Computed values

r²SCAN run on Sc3Pd2NiSn3 (space group P-62m), neutral Sc interstitial, 27-atom cell, from the pure elements finished: formation enthalpy = 3.53 eV
r²SCAN run on GeSi11 (space group P31m), neutral Si vacancy defect (site 5 of 5), 36-site supercell, μ_Si at the Si-rich limit finished: formation enthalpy = 3.63 eV
BEEF-vdW run on AuAgCuIn3 (space group C2/m), neutral Cu vacancy, 36-atom cell, from the pure elements (remark: doubtful: it includes the strain energy of another functional's geometry) finished: formation enthalpy = -0.11 eV
PET-OMat-S (machine-learned potential) run on WMoSSe3 (space group Pmm2), neutral S-on-Se antisite (site 2 of 3), 48-atom cell, from the pure elements (remark: doubtful: it includes the strain energy of another functional's geometry) finished: formation enthalpy = -0.40 eV
HSE run on As2Ni2O8Sr (space group R-3), neutral As antisite on the Ni site, 52 atoms per supercell, pure elements as reference (remark: doubtful: it includes the strain energy of another functional's geometry) finished: formation enthalpy = 5.84 eV
HSE run on GeO2 (space group Ima2), neutral Cu interstitial, 36-atom cell, Ge-rich (remark: doubtful: it includes the strain energy of another functional's geometry) finished: formation enthalpy = 2.68 eV
PET-OMAD-S (machine-learned potential) run on In7P3As4 (space group Imm2), neutral P-on-As antisite (site 2 of 2), 28-atom cell, from the pure elements finished: formation enthalpy = -0.01 eV
HSE run on Bi2Cl7Tl (space group P-1), neutral Cl vacancy defect (site 5 of 7), 40 atoms per supercell, pure elements as reference (remark: doubtful: it includes the strain energy of another functional's geometry) finished: formation enthalpy = 2.62 eV
rev-vdW-DF2 run on K2NbCl6 (space group P4/mnc), neutral Nb vacancy, 36-atom cell, from the pure elements (remark: doubtful: it includes the strain energy of another functional's geometry) finished: formation enthalpy = 5.23 eV
r2SCAN+D3(BJ) run on Br6Cd2Sn (space group C2/m), neutral Sn vacancy defect, 36 atoms per supercell, pure elements as reference finished: formation enthalpy = 1.69 eV
HSE run on GaRu4Zr3 (space group R-3m), neutral Zr vacancy defect (14-fold site), 32 atoms per supercell, pure elements as reference (remark: doubtful: it includes the strain energy of another functional's geometry) finished: formation enthalpy = 5.90 eV
BEEF-vdW run on Zr3InB (space group Pm-3m), neutral Zr vacancy, 35-atom cell, from the pure elements (remark: doubtful: it includes the strain energy of another functional's geometry) finished: formation enthalpy = 3.35 eV
PET-OMat-S (machine-learned potential) run on AgAlAu2 (space group P4/mmm), neutral Al antisite on the Au site, 32 atoms per supercell, pure elements as reference finished: formation enthalpy = 0.28 eV
r²SCAN run on CuPt8 (space group I4/mmm), neutral interstitial H atom, 27-site supercell, μ_Pt at the Pt-rich limit finished: formation enthalpy = 0.57 eV
SevenNet-l3i5 (machine-learned potential) run on CdMg3Se6Zn2 (space group Cm), neutral Mg vacancy defect (site 2 of 3), 36 atoms per supercell, pure elements as reference finished: formation enthalpy = 4.10 eV
MACE-MPA-0 (machine-learned potential) run on Mg3RuRh2Sn3 (space group P-62m), neutral Sn-on-Mg antisite, 27-atom cell, from the pure elements finished: formation enthalpy = 0.42 eV
GGA-PBEsol run on ordered HfS1.6Se0.4, neutral Se antisite on the S site (site 2 of 4) in a sheet, 30 atoms per supercell, pure elements as reference finished: formation enthalpy = 0.45 eV
SCAN+rVV10 run on MgLaPt (space group P31m), neutral N interstitial, 27-atom cell, from the pure elements (remark: doubtful: it includes the strain energy of another functional's geometry) finished: formation enthalpy = -1.29 eV
GGA-PBEsol run on InN4Sc2Y (space group Cmmm), neutral In antisite on the Sc site, 32 atoms per supercell, pure elements as reference finished: formation enthalpy = 4.23 eV
HSE run on GeSi7C7Sn (space group Cm), neutral C vacancy (site 5 of 7), 48-atom cell, from the pure elements (remark: doubtful: it includes the strain energy of another functional's geometry) finished: formation enthalpy = 1.42 eV
AM05 run on sodalite-type Al6Cd4O12S, neutral interstitial He atom, 46 atoms per supercell, pure elements as reference (remark: doubtful: it includes the strain energy of another functional's geometry) finished: formation enthalpy = 0.45 eV
OFR2 run on Pd5PtY2 (space group Pbam), neutral interstitial Kr atom, 32 atoms per supercell, pure elements as reference (remark: doubtful: it includes the strain energy of another functional's geometry) finished: formation enthalpy = 8.35 eV
WC run on Al7As7InP (space group Cm), neutral P antisite on the As site (site 4 of 5), 32 atoms per supercell, pure elements as reference (remark: doubtful: it includes the strain energy of another functional's geometry) finished: formation enthalpy = -0.22 eV
GGA-PBEsol run on spinel In2MgSe4, neutral In vacancy defect, 28 atoms per supercell, pure elements as reference finished: formation enthalpy = 4.56 eV
HSE run on AgCu2SbTe4 (space group I-42m), neutral Ag vacancy, 40-atom cell, from the pure elements (remark: doubtful: it includes the strain energy of another functional's geometry) finished: formation enthalpy = 0.89 eV
MACE-MPA-0 (machine-learned potential) run on LuCu2O4 (space group I41/a), neutral Lu vacancy, 28-atom cell, from the pure elements finished: formation enthalpy = 10.94 eV
GGA-PBEsol run on Pb3Se3SnTe (space group Amm2), neutral Te antisite on the Se site (next to 5 Pb and 1 Sn), 32 atoms per supercell, pure elements as reference finished: formation enthalpy = 0.33 eV
r2SCAN+rVV10 run on Ga2PdPt3Y2 (space group P3m1), neutral Pt vacancy defect (next to 3 Ga, 4 Pt and 4 Y), 32 atoms per supercell, pure elements as reference (remark: doubtful: it includes the strain energy of another functional's geometry) finished: formation enthalpy = 1.81 eV
HSE run on Y4GaN3 (space group P63/mmc), neutral Y vacancy (6-fold site), 48-atom cell, from the pure elements (remark: doubtful: it includes the strain energy of another functional's geometry) finished: formation enthalpy = 4.61 eV
r2SCAN+D4 run on La5Ag2In (space group I4/mcm), neutral Ag-on-La antisite (14-fold site), 32-atom cell, from the pure elements finished: formation enthalpy = 0.14 eV
r²SCAN run on C2Hf4N3Nb (space group I4mm), neutral C vacancy defect (next to 2 Hf and 4 Nb), 50 atoms per supercell, pure elements as reference finished: formation enthalpy = 0.97 eV
HSE run on Al2CN2Ti5 (space group R-3m), neutral Ti vacancy defect (next to 3 N), 40 atoms per supercell, pure elements as reference (remark: doubtful: it includes the strain energy of another functional's geometry) finished: formation enthalpy = 3.33 eV